Calculated properties

TiSi2 (Fddd), antisite disorder, long-range order parameter 0.89, where 1 is ordered and 0 random; LDA on PBEsol geometries; density of states at the Fermi level: 0.45 states/(eV atom); excess energy per atom over the defect-free crystal: 0.111 eV per atom
low-density a-InGaZnO<sub>4</sub> model with ρ = 4.75 g·cm⁻³, O atom (neighbours Ga at 1.82 Å (which has 4 O), Zn at 1.95 Å (4 O), In at 2.08 Å (5 O)), sample 4, generated by quenching, no defect introduced; HSE06 ΔSCF on r2SCAN geometries (remark: not checked against measurements; a learned potential made the glass); O 1s core-level binding energy shift relative to the O average in the defect-free film: 0.18 eV
indium aluminum arsenide (In<sub>3</sub>AlAs<sub>4</sub>) (No. 215), Cr<sub>In</sub> center, alloy with ordered site occupancies; r2SCAN+rVV10 with HSE06 band edges (remark: spin-orbit coupling matters here, and is left out; less sure for a partly filled d or f shell; this method missed its lab check); (0/+1) donor level above the valence band: 0.29 eV; (0/+1) donor level below the conduction band: 0.75 eV; (-1/0) acceptor level above the valence band: 0.78 eV; (-1/0) acceptor level below the conduction band: 0.26 eV
gas-phase dissociative ionization e⁻ + AsH(iPr) → AsH⁺ + iPr + 2 e⁻; r2SCAN-D4//ωB97X-D3(BJ) (remark: not checked against measurements); thermochemical threshold at 0 K: 11.91 eV